Calculated properties

Calculations on ThPtP in P-6m2 with r2SCAN, from the optical spectrum yield a plasma energy of the free electrons of 3.57 eV.

Calculations on ThPd2Si2 in I4/mmm with r2SCAN, from the optical spectrum yield a plasma energy of the free electrons of 4.94 eV.

With PBEsol, from the optical spectrum, we obtain for Mg2Pd5Ga3 in R-3m, #166 (wavelength: 633, thickness: 10) a plasma energy of the free electrons of 7.02 eV.

With r2SCAN, from the optical spectrum, we obtain for Ti5Al2C3 MAX phase a plasma energy of the free electrons of 3.48 eV.

With r2SCAN+rVV10, from the optical spectrum, we obtain for BaMgIn3 in I-4m2, #119 a plasma energy of the free electrons of 3.93 eV.

With PBEsol, from the optical spectrum, we obtain for LiIrO3 in R3c, #161 (wavelength: 633, thickness: 200) a plasma energy of the free electrons of 3.02 eV.

With r2SCAN+rVV10, from the optical spectrum, we obtain for AgSn2SbTe4 in Cmmm, #65 a plasma energy of the free electrons of 1.74 eV.

With PBEsol, from the optical spectrum, we obtain for LiMgIn in P63/mmc, #194 (wavelength: 800, thickness: 10) a plasma energy of the free electrons of 6.30 eV.

Calculations on CaZrS2 in R-3m, #166 with r2SCAN, from the optical spectrum yield a plasma energy of the free electrons of 4.79 eV.

With r2SCAN+rVV10, from the optical spectrum, we obtain for ZrSb in P213 a plasma energy of the free electrons of 3.84 eV.

With r2SCAN, from the optical spectrum, we obtain for Pd2Te in P4/nmm, #129 a plasma energy of the free electrons of 5.35 eV.

With r2SCAN, from the optical spectrum, we obtain for YRuAsO in P4/nmm (wavelength: 633, thickness: 10) a plasma energy of the free electrons of 2.81 eV.

With r2SCAN, from the optical spectrum, we obtain for YHfN2 in R-3m, #166 a plasma energy of the free electrons of 6.40 eV.

With PBEsol, from the optical spectrum, we obtain for MgRh6Ir in Fm-3m, #225 (wavelength: 633, thickness: 10) a plasma energy of the free electrons of 7.15 eV.

With r2SCAN, from the optical spectrum, we obtain for Ca2Pd2Al in C2/c, #15 a plasma energy of the free electrons of 2.98 eV.

With r2SCAN+rVV10, from the optical spectrum, we obtain for RbYI3 in P63/mmc a plasma energy of the free electrons of 2.08 eV.

Calculations on Ca3Mg3PdAl2 in P-62m, #189 (wavelength: 532, thickness: 10) with r2SCAN, from the optical spectrum yield a plasma energy of the free electrons of 4.51 eV.

With r2SCAN, from the optical spectrum, we obtain for TaNbW in I4mm, #107 a plasma energy of the free electrons of 7.17 eV.

Calculations on Sr2RhHg in Fm-3m (wavelength: 633, thickness: 10) with PBEsol, from the optical spectrum yield a plasma energy of the free electrons of 5.16 eV.

With r2SCAN, from the optical spectrum, we obtain for AcBiI in Cmcm (wavelength: 633, thickness: 10) a plasma energy of the free electrons of 3.15 eV.

Calculations on Sr2Nb2O5 in P4/mmm, #123 with r2SCAN, from the optical spectrum yield a plasma energy of the free electrons of 3.13 eV.

Calculations on RuOsAl2 in Fm-3m, #225 (wavelength: 633, thickness: 10) with PBEsol, from the optical spectrum yield a plasma energy of the free electrons of 8.16 eV.

Calculations on CaPtSn in Pnma, #62 with r2SCAN, from the optical spectrum yield a plasma energy of the free electrons of 3.94 eV.

Calculations on Y3AsS2 in P-3m1, #164 (wavelength: 633, thickness: 200) with PBEsol, from the optical spectrum yield a plasma energy of the free electrons of 4.98 eV.

With r2SCAN, from the optical spectrum, we obtain for L12 LuPt3 in Pm-3m a plasma energy of the free electrons of 5.02 eV.

With r2SCAN, from the optical spectrum, we obtain for KSrSb2O6 in Fm-3m, #225 a plasma energy of the free electrons of 4.15 eV.

With PBEsol, from the optical spectrum, we obtain for GeSb (germanium antimonide) in Fm-3m, #225 (wavelength: 532, thickness: 10) a plasma energy of the free electrons of 11.09 eV.

Calculations on Li2Bi in Cmcm, #63 with r2SCAN+rVV10, from the optical spectrum yield a plasma energy of the free electrons of 4.90 eV.

With r2SCAN+rVV10, from the optical spectrum, we obtain for PdTl2Po2 in Pbam, #55 a plasma energy of the free electrons of 2.22 eV.

Calculations on NaAcSb2Te in P4/nmm, #129 with r2SCAN+rVV10, from the optical spectrum yield a plasma energy of the free electrons of 5.15 eV.

With r2SCAN+rVV10, from the optical spectrum, we obtain for Ca2NiIrN2 in I4/mmm, #139 a plasma energy of the free electrons of 5.03 eV.

Calculations on Nb2NS2 in P-3m1, #164 with r2SCAN+rVV10, from the optical spectrum yield a plasma energy of the free electrons of 3.82 eV.